Crystal; Space group; Case; Method; Remark; Result
adsorbate-free Ir(111); -; "band of the rock of CH3 bonded to Si (mixed with the antisymmetric Si-C stretch of CH3 bonded to Si; the 2nd highest in wavenumber of 3 such; 2 modes per cell) at the reacting site before the step SiMe3* → SiMe2* + Me* (earlier: SiMe3(NMe2) dissociates at its bond to NMe2), 1.0 nm² surface cell"; DFT-PBEsol; such values missed their lab check in r2SCAN+rVV10; harmonic freq. (intensity-weighted avg.) 697 cm^-1
adsorbate-free Ru(0001); -; band of the Si-C stretch of CH3 bonded to Si (one mode per cell) at the reacting site after the step SiHMe3 → SiMe3* + H*, 1.0 nm² surface cell; r2SCAN+rVV10; "such values missed their lab check in r2SCAN+rVV10; the product may have lower forms"; harmonic vibrational frequency 666 cm^-1
HfO2; Pca21; vacancy of O next to interstitial H, charge -1, at a 4-fold site of O, C1 symmetry, local vibrational mode: the 2nd highest of 3; DFT-r2SCAN; -; "harmonic frequency 1404 cm^-1; harmonic LVM frequency ω after D-for-H substitution at the defect 1006 cm^-1"
α-cristobalite SiO2(101) surface with 4.9 single silanol groups per nm²; -; band of the antisymmetric Si-O stretch of O bonded to two Si (2 modes per cell) at the reacting site after the step O-H* + SiPh(OMe)3 → O-SiPh(OMe)2* + MeOH, 1.6 nm² surface cell; rev-vdW-DF2; "such values missed their lab check in r2SCAN+rVV10; the product may have lower forms"; harmonic freq. (intensity-weighted avg.) 1119 cm^-1
2H-molybdenum disulphide; P63/mmc; Cl–O defect pair (Cl(S)–O(S)), 2H polytype, at the measured lattice, charge +1, C3v symmetry, local vibrational mode: the 2nd highest of 3, 2-fold degenerate; RPBE; -; harmonic frequency 490 cm^-1
bare Mo(110); -; "band of the bend of CH bonded to two C and two Mo (mixed with the bend of CH bonded to two C and Mo; the 4th highest in wavenumber of 5 such; 2 modes per cell) at the reacting site after the step C5H5* → C5H4* + H* (earlier: Cp is adsorbed alone), 1.1 nm² cell"; rev-vdW-DF2; "such values missed their lab check in r2SCAN+rVV10; the product may have lower forms"; harmonic freq. (intensity-weighted avg.) 869 cm^-1
clean Si(001)-2×1; -; band of the Si-H stretch of SiH bonded to Ge and two Si (one mode per cell) at the reacting site after the step SiHCl3(g) → SiCl3* + H* (at the two atoms of one dimer (bare Si and bare Ge)), 2.4 nm² cell; DFT-PBEsol; the product may have lower forms; harmonic vibrational frequency 2098 cm^-1
wurtzite GaN; P63mc; P on N's site next to a vacancy of N, charge +1, C1 symmetry, local vibrational mode: the 2nd highest of 3, in a phonon gap; RPBE at r2SCAN's lattice; its lab check passed, but had no case like this; harmonic frequency 470 cm^-1
gallium arsenide; -; B–Zn defect pair (B(Ga)–Zn(Ga)), charge -1, Cs symmetry, local vibrational mode: the 3rd highest of 3; PBEsol at r2SCAN's lattice; -; harmonic mode frequency ω (64-site supercell, Brillouin zone sampled at one point) 474 cm^-1
cadmium telluride; -; vacancy–H defect pair (V(Cd)–H(i)), charge +1, Cs symmetry, local vibrational mode: the 3rd highest of 3 found about its light atoms, a bend or wag of H across its bond to Te; PBEsol at r2SCAN's lattice; -; harmonic mode frequency ω (64-site supercell, Brillouin zone sampled at one point) 373 cm^-1
wurtzite AlN; P63mc; interstitial N next to interstitial N, charge +1, C1 symmetry, local vibrational mode: the highest of 3, shared by the defect's N and N; DFT-r2SCAN; -; "harmonic frequency 1306 cm^-1; harmonic vibrational wavenumber after double ¹⁴N → ¹⁵N substitution of the defect's two N atoms 1268 cm^-1"
amorphous InGaZnO4 with 6.9 OH/nm²; -; "band of the rock of CH3 bonded to C (the 2nd highest in wavenumber of 3 such; one mode per cell) at the reacting site after the step O-AlMe(OiPr)* + H2O → O-Al(OH)(OiPr)* + CH4 (earlier: AlMe2(OiPr) monomer binds at O-H and loses Me as CH4), 1.2 nm² surface cell"; DFT-PBEsol; "such values missed their lab check in r2SCAN+rVV10; one small patch, and a learned potential made the glass; the product may have lower forms"; harmonic vibrational frequency 1093 cm^-1
adsorbate-free Al(111); -; "band of the rock of CH3 bonded to N (the 2nd highest in wavenumber of 4 such; one mode per cell) at the reacting site after the step SiMe3(NMe2) → SiMe3* + NMe2*, 1.1 nm² surface cell"; r2SCAN+rVV10; "such values missed their lab check in r2SCAN+rVV10; the product may have lower forms"; "harmonic vibrational frequency 1136 cm^-1; harmonic band position after H → D exchange 909 cm^-1"
magnesium oxide; -; N–Na defect pair (N(O)–Na(Mg)), charge +4, Cs symmetry, local vibrational mode: the highest of 3; HSE06 at r2SCAN's lattice; its lab check passed, but had no case like this; harmonic frequency 1010 cm^-1
(0001)-oriented β-Si3N4 with 6.0 NH2 and 6.0 NH surface species per nm²; -; band of the antisymmetric C-H stretch of CH2 bonded to C and Si (one mode per cell) at the reacting site after the step N-H* + Si(nPr)(OMe)3 → N-Si(nPr)(OMe)2* + MeOH, 1.5 nm² surface cell; DFT-PBEsol; "such values missed their lab check in r2SCAN+rVV10; the product may have lower forms"; harmonic vibrational frequency 2959 cm^-1
ZB ZnS(110) at a coverage of 1 H2S per top-layer Zn (2/3 as H2S*, 1/3 as SH* + H*); -; band of the bend of SH bonded to Zn (one mode per cell) at the reacting site before the step S-H* + HfCl4 → S-HfCl3* + HCl, 1.2 nm² surface cell; r2SCAN+rVV10; -; "harmonic vibrational frequency 562 cm^-1; harmonic band position after H → D exchange 411 cm^-1"
Ge(001)-2×1 surface without adsorbates; -; band of the Ge-Si stretch of SiH2 bonded to C and Ge (one mode per cell) at the reacting site after the step SiH3CH3(g) → SiH2CH3* + H* (at the two atoms of one dimer (bare Ge and bare Ge)), 2.6 nm² surface cell; rev-vdW-DF2; the product may have lower forms; harmonic vibrational frequency 332 cm^-1
4H-SiC(0001), with one H on each top Si atom; -; gain peak (mostly the symmetric C-H stretch of CH3 bonded to N) in the infrared difference spectrum (after less before, reacting groups only, field normal to the surface, 20 cm-1 line width) of the step Si-H* + Hf(NMe2)4 → Si-Hf(NMe2)3* + HNMe2, 1.0 nm² cell; r2SCAN+rVV10; the product may have lower forms; harmonic vibrational frequency 2946 cm^-1
alpha-Al2O3; R-3c; interstitial O next to interstitial O, charge +2, C1 symmetry, local vibrational mode: the 2nd highest of 2, mainly a stretch of O-O; RPBE at r2SCAN's lattice; its lab check passed, but had no case like this; harmonic frequency 1105 cm^-1
gallium antimonide; -; Be–Te defect pair (Be(Ga)–Te(Sb)), charge 0, C3v symmetry, local vibrational mode: the 2nd highest of 2; HSE06 at r2SCAN's lattice; -; harmonic mode frequency ω (64-site supercell, Brillouin zone sampled at one point) 365 cm^-1
adsorbate-free Ag(111); -; band of the umbrella of CH3 bonded to Si (3 modes per cell) at the reacting site after the step SiMe3(NMe2) → SiMe3* + NMe2*, 1.2 nm² surface cell; r2SCAN+rVV10; "such values missed their lab check in r2SCAN+rVV10; the product may have lower forms"; "harmonic freq. (intensity-weighted avg.) 1256 cm^-1; harmonic band position after H → D exchange 978 cm^-1"
ordered Hf0.5Zr0.5O2; Pc; C–Mg defect pair (C(O)–Mg(Hf)), polar orthorhombic phase, Hf and Zr in alternate (001) planes, charge -2, at a 3-fold site of O, C1 symmetry, local vibrational mode: the only one, mainly a stretch of O-C; HSE06 at r2SCAN's lattice; its lab check passed, but had no case like this; harmonic frequency 900 cm^-1
H-passivated diamond(111) with a single H on each top-layer C; -; "band of the antisymmetric N-C stretch of CH3 bonded to N (mixed with the rock of CH3 bonded to N; 3 modes per cell) at the reacting site after the step C-H* + Hf(NMe2)4 → C-Hf(NMe2)3* + HNMe2, 0.9 nm² surface cell"; rev-vdW-DF2; the product may have lower forms; harmonic freq. (intensity-weighted avg.) 1133 cm^-1
2H-tungsten diselenide; P63/mmc; N–Ta defect pair (N(Se)–Ta(W)), 2H polytype, at the measured lattice, charge 0, Cs symmetry, local vibrational mode: the 4th highest of 4, mostly of atoms other than the defect's N, in a phonon gap; DFT-r2SCAN; its lab check passed, but had no case like this; harmonic frequency 164 cm^-1
rhombohedral perovskite LAO; -; Hf–N defect pair (Hf(Al)–N(O)), charge +2, C1 symmetry, local vibrational mode: the only one found about its light atoms; PBEsol at r2SCAN's lattice; its lab check passed, but had no case like this; harmonic frequency 906 cm^-1